DFT results

ordered Cs$_{0.5}$Rb$_{0.5}$CaP [P4mm]
functional: TPSS
atomic volume: 34 Å^3/atom

Hf2CuSn [P4/mmm]
functional: DFT (LDA)
atomic volume: 18 Å^3/atom